Simulation summary

Q: What does r²SCAN give for tetragonal CoRhSn4 in I4/mcm?
A: The Bader partial charge averaged over Co sites is -0.03 e, the Bader partial charge averaged over Rh sites is -0.89 e and the Bader partial charge averaged over Sn sites is 0.23 e.

Task: estimate the r²SCAN result for Sc5Ir4Cu in P4/mmm (remark: metallic, and in good metals electrons carry most of the heat).
Answer: Pugh's ratio B/G 2.02, longitudinal elastic wave velocity (vl) 4.92 km/s, transverse wave speed cT 2.69 km/s, vm 3.00 km/s, Debye temp. 349 K and lower limit of lattice thermal conductivity 0.88 W/m-K

Task: estimate the r²SCAN result for tetragonal Ca4AuIn3 in P4/mmm.
Answer: calculated energy band gap 0.0 eV

Q: What does r²SCAN give for triclinic La3GdN4 in P1?
A: The E_hull is 23 meV per atom, the cohesive energy per atom is 5.94 eV per atom and the density is 7.30 g cm⁻³.

Q: What does r²SCAN give for orthorhombic BaIr2Zn3 in Cmcm?
A: The Bader partial charge averaged over Ba sites is 1.26 e, the Bader partial charge averaged over Ir sites is -0.99 e and the Bader partial charge averaged over Zn sites is 0.24 e.

Task: estimate the r²SCAN result for rhombohedral LaNi3 in R-3m.
Answer: logarithmic derivative of the magnetic moment with respect to volume 12.3 and bulk modulus −V(∂P/∂V) 120 GPa

Task: estimate the r²SCAN result for monoclinic Li2NpSnSe4 in P2/m.
Answer: E_hull 47 meV per atom, cohesive energy per atom 3.86 eV per atom, density 5.89 g cm⁻³ and DFT+SOC formation energy -1.244 eV per atom

Q: What does r²SCAN give for BaLa4Cu5O12 in P4/m?
A: The separation of the two highest valence bands in the VBM spin channel is 0.00 eV.

Task: estimate the r²SCAN result for monoclinic KZnBP2O8 in C2/c.
Answer: Bader partial charge averaged over K sites 0.90 e, Bader partial charge averaged over Zn sites 1.41 e, Bader partial charge averaged over B sites 2.47 e, Bader partial charge averaged over P sites 3.90 e and Bader partial charge averaged over O sites -1.57 e

Q: What does r²SCAN give for orthorhombic EuZn2Si2O7 in Cmcm?
A: The Bader partial charge averaged over Eu sites is 1.69 e, the Bader partial charge averaged over Zn sites is 1.36 e, the Bader partial charge averaged over Si sites is 3.31 e and the Bader partial charge averaged over O sites is -1.57 e.

Q: What does r2SCAN+rVV10 shifted to the HSE06 gap give for orthorhombic Na3Sr2EuBiSb2 in Amm2?
A: The refractive index n along [100] at λ = 589 nm is 3.07, the index of refraction for b-polarized light (589 nm) is 3.11 and the c-axis refractive index at 589 nm is 3.06.

Task: estimate the r²SCAN result for Na2Fe2OSe2 in I4/mmm.
Answer: nearest-neighbour bond length d(Fe–O) 2.04 Å, nearest-neighbour bond length d(Na–O) 2.51 Å and nearest-neighbour bond length d(Fe–Se) 2.73 Å